Calculated properties

Formula	Case	Functional	Remark	Activation energy from the adsorbed state [eV]	Transition-state energy relative to the separated reactants [eV]	max(E_later − E_earlier) over all pairs of states on the reaction pathway, desorption included [eV]
α-quartz SiO2(0001) with 9.7 × 10¹⁴ F atoms/cm²	etch step (*O)SiF3 + CH3F(g) → *OCH3 + SiF4(g) (CH3F breaking the last Si-O back bond; once the site has reacted with 1 HF), periodic slab with a lateral area of 1.44 nm²	RPBE//r2SCAN+rVV10	r2SCAN+rVV10 missed its lab check on barriers; a barrierless path may exist; a higher saddle may lie on the way; other bonds change too; the saddle covers only a later part of the step	3.93	3.97	3.97